First-principles data

We ran PBEsol on the lanthanum bismuth iron oxide LaBiFe2O6 in #155 (opposite spins on successive (0001) layers) and found that its cell volume per atom is 11.8 Å^3/atom.
When the niobium tungsten oxide NbW3O8 in #65 (+1.5% [001] uniaxial strain) is calculated with PBEsol, the c-axis length is 5.593 Å.